Computed values

the aqueous equilibrium [Hf(OH)4(H2O)2] + Br⁻ + H⁺ ⇌ [HfBr(OH)3(H2O)2] + H2O by PBE0-D3(BJ)/SMD//B3LYP-D4 with no outer waters and a literature proton hydration energy (remark: not checked against measurements, and ωB97M-V/SMD's mean absolute error on binding constants is 8.1 log units) => decadic logarithm of K_eq at 25 °C 8.8